Calculated properties

r2SCAN predicts that Pd4Pt (space group I4/m, tetragonal) has a volume magnetization μ_0M of 0.34 T and a spin polarization P at the Fermi energy of -60 %.
r2SCAN predicts that Y3Au4Al4 (space group Immm, orthorhombic) has an interband contribution to ε_2 at 0.5 eV of 77, an interband contribution to ε_2 at 0.75 eV of 49, an interband contribution to ε_2 at 1 eV of 27, an interband contribution to ε_2 at 1.25 eV of 19, an interband contribution to ε_2 at 1.5 eV of 16 and an interband contribution to ε_2 at 2 eV of 9.6.
r²SCAN+rVV10 predicts that Bi3IrS6 (space group P21/m, monoclinic) has an average volume of bismuth atoms by Bader partitioning of 24.1 Å³, an average volume of iridium atoms by Bader partitioning of 16.2 Å³ and an average volume of sulfur atoms by Bader partitioning of 25.0 Å³.
r2SCAN gives LaEu3Al8 (space group R3m, rhombohedral) a density of states at the Fermi energy of 0.52 per eV per atom.
r2SCAN predicts that ReO3-type CaHfF6 has a principal component of the electric field gradient at the calcium site of 0.00 ×10²¹ V/m², a principal component of the electric field gradient at the hafnium site of 0.00 ×10²¹ V/m², a principal component of the electric field gradient at the fluorine site of 4.52 ×10²¹ V/m² and an electric field gradient asymmetry η at the fluorine nucleus of 0.00.
r2SCAN gives Ba3SrNb2O9 (space group P63/mmc, hexagonal) a mass per unit volume of 5.53 g/cm3.
r²SCAN shifted to the HSE06 gap gives Ba2Cu2P2Te2O13 (space group C2/c, monoclinic) a refractive index along the b axis at 589 nm of 1.77, a 589 nm refractive index for polarization 40° off the c-axis of 1.92 and an index of refraction at 589 nm along a principal axis tilted 30° from a of 1.95.
r2SCAN gives ordered Sr0.5Ca1.5Pt (space group Pmc21, orthorhombic) a ħω_p (intraband, unscreened) of 2.50 eV, a first (lowest) plasmon energy of 9.59 eV, a LSPR quality factor −ε′/ε″ (λ = 633 nm) of 0.76, a solar absorptance of an opaque sample of 43 %, a T_vis of a 10 nm film of 45 % and a width of the energy range where the principal components of Re ε differ in sign of 0.00 eV.
r²SCAN+rVV10 gives ordered AgIn0.5Ga0.5Te2 (space group I-4, tetragonal) an average QTAIM charge of Ag of 0.14 e, an average QTAIM charge of In of 0.83 e, an average QTAIM charge of Ga of 0.72 e and an average QTAIM charge of Te of -0.46 e.
HSE06 predicts that Fr2ZrTe3O12 (space group R-3m) has a calculated band-gap energy of 3.45 eV.
r²SCAN with spin–orbit coupling predicts that Nb6FeNi (space group Pm-3) has a Fe orbital moment for magnetization along the a axis of 0.050 μ_B.
r²SCAN+U gives CoRuF6 (space group R-3, rhombohedral) an elastic constant C15 of 1.9 GPa.